First-principles data

trigonal TiTaAlC (titanium tantalum aluminum carbide) (#164)
functional: DFT-r2SCAN
density of states at the Fermi level: 0.24 per eV per atom

CsI2Br (Pnma)
functional: r²SCAN+rVV10
nearest-neighbour I–I distance: 2.83 Å
shortest I–Br bond length: 2.87 Å
shortest Cs–Br bond length: 3.58 Å